formula & space group & theory & remark & result \\
\hline
RbK2BiBr6 & R3, no. 146 & r2SCAN+rVV10 & - & E_above_hull 45 meV atom⁻¹; crystal binding energy relative to isolated atoms 2.93 eV atom⁻¹; calculated density 3.61 g cm⁻³; ΔE$_{f}$ with SOC -1.476 eV atom⁻¹ \\
Y$_{8}$SnBi$_{3}$Te$_{4}$ & R$\bar{3}$m & r2SCAN+rVV10 & - & Y 4d electron count per atom (filled states) 2.1; Sn 5s electron count per atom (filled states) 1.4; occupied Sn 5s band center relative to the Fermi level -7.73 eV; Sn 5p electron count per atom (filled states) 3.3; occupied Sn 5p band center relative to the Fermi level -2.02 eV; Bi 6s electron count per atom (filled states) 1.6 \\
Mg$_{4}$Pd$_{3}$Pt & R$\bar{3}$m & DFT (r2SCAN) & - & lightness (L*) 84; CIELAB a* 0.00; b* value 10; CIELAB chroma 10 \\
RaPtPoO6 & P312 & r2SCAN shifted to the HSE06 gap & - & theoretical optical absorption onset relative to E$_{g}$ 0.39 eV; direct absorption onset at α = 10 μm⁻¹ 2.68 eV; linear absorption coefficient (direct transitions, 589 nm) 0.00 per μm; ideal solar cell efficiency η (thickness L = 0.5 μm, direct absorption) 7.6 % \\
ZrAgAuZn & F$\bar{4}$3m & DFT (r2SCAN) & - & Zr 4d electron count per atom (filled states) 3.5; occupied Zr 4d band center relative to the Fermi level -2.39 eV; Ag 4d electron count per atom (filled states) 9.8; occupied Ag 4d band center relative to the Fermi level -5.36 eV; Au 5d electron count per atom (filled states) 9.6; occupied Au 5d band center relative to the Fermi level -5.18 eV \\
Y$_{2}$MnCo & Amm2 & DFT (r2SCAN) & - & largest local spin moment inside an integration sphere 3.41 μB \\
C$_{12}$H$_{14}$N$_{4}$O$_{2}$ & P2$_{1}$/c & r2SCAN+rVV10 & - & energy offset between the first and second valence bands 0.00 eV \\
Sc2MgAg & P4mm & DFT (r2SCAN) & - & d$_{NN}$(Mg–Ag) 2.89 angstrom; d$_{NN}$(Sc–Ag) 2.95 angstrom; d$_{NN}$(Sc–Mg) 3.12 angstrom \\
RaBiO$_{3}$ & C2/m & DFT (r2SCAN) & - & formation enthalpy -1.94 eV atom⁻¹ \\
TiIBr2 & Amm2 & r2SCAN+U+rVV10 & - & formation enthalpy -1.24 eV atom⁻¹ \\
V$_{2}$FePt & P4/mmm & DFT (r2SCAN) & metallic, and in good metals electrons carry most of the heat & Pugh ratio (K/G) 2.29; longitudinal sound velocity v$_{L}$ 5.51 km s⁻¹; transverse elastic wave velocity v$_{t}$ 2.90 km s⁻¹; v$_{m}$ 3.24 km s⁻¹; characteristic Debye temperature Θ 410 K; glass limit of κ$_{lat}$ 1.1 W/mK \\
MgTaRh2 & Fm-3m & DFT (r2SCAN) & elastically unstable & calculated density 11.2 g cm⁻³ \\
NaMo$_{3}$Se$_{3}$ & P6$_{3}$/m & DFT (r2SCAN) & - & Re ε$_{r}$ at 633 nm wavelength 17; imaginary permittivity ε″ at 633 nm 4.1 \\
NaBC & P$\bar{6}$m2 & r2SCAN+SOC & - & valence-band spin splitting 0.00 meV; CB spin splitting 6 meV \\
Pb$_{3}$CdSe$_{4}$ & R$\bar{3}$m & r2SCAN shifted to the HSE06 gap+SOC & - & RI (long-wavelength limit) 4.20; optical dielectric constant 17.7; index of refraction at 589 nm 4.88; double refraction at long wavelengths 0.119; optical anisotropy Δn (589 nm) 0.220; direct absorption onset at α = 1 μm⁻¹ 0.82 eV \\
MgPd$_{14}$As & Amm2 & DFT (r2SCAN) & - & g(E$_{F}$) 1.08 per eV per atom \\
Mn$_{3}$V(PO$_{4}$)$_{6}$ & R3 & hybrid DFT (HSE06) & - & magnitude of the largest Mn magnetic moment within atomic spheres 2.63 μB; magnitude of the largest O magnetic moment within atomic spheres 0.13 μB \\
Nb$_{6}$Mo$_{5}$Cu & Immm & DFT (r2SCAN) & - & resistivity × MFP, worst axis 13.0 ×10⁻¹⁶ Ω m² \\
NiAsO$_{3}$ & P1 & r2SCAN+U & - & modulus of rigidity 48.7 GPa; Young modulus 126 GPa; lateral contraction ratio ν 0.29; calculated density 5.02 g cm⁻³; incompressibility K 89.4 GPa; universal anisotropy index (5G_V/G$_{R}$ + K$_{V}$/K$_{R}$ − 6) 0.93 \\
SrSn$_{4}$Se$_{6}$ & P1 & r2SCAN+rVV10 & - & electron mass 19° off the ab-plane normal 0.23 mₑ; conduction-band effective mass at 25° to the b direction 0.35 mₑ; effective mass of electrons at an angle of 8° to the crystallographic a axis 2.5 mₑ \\
Y$_{5}$RuPd$_{4}$ & P4/mmm & DFT (r2SCAN) & - & lightness (L*) 76; CIELAB a* 2; b* value 12; CIELAB chroma 12 \\
LaYCo3 & Cmcm & DFT (r2SCAN) & - & mean Bader effective charge Q$_{B}$ of La 1.39 e; mean Bader effective charge Q$_{B}$ of Y 1.47 e; mean Bader effective charge Q$_{B}$ of Co -0.96 e \\
LaTaN$_{3}$ & C2/m & DFT (r2SCAN) & - & mean atoms-in-molecules (AIM) basin volume for La 20.6 Å3; mean atoms-in-molecules (AIM) basin volume for Ta 12.2 Å3; mean atoms-in-molecules (AIM) basin volume for N 15.8 Å3 \\
MgSb$_{2}$Te$_{4}$ & C2/m & r2SCAN+rVV10 & - & mean atoms-in-molecules (AIM) basin volume for Mg 7.0 Å3; mean atoms-in-molecules (AIM) basin volume for Sb 25.1 Å3; mean atoms-in-molecules (AIM) basin volume for Te 41.4 Å3 \\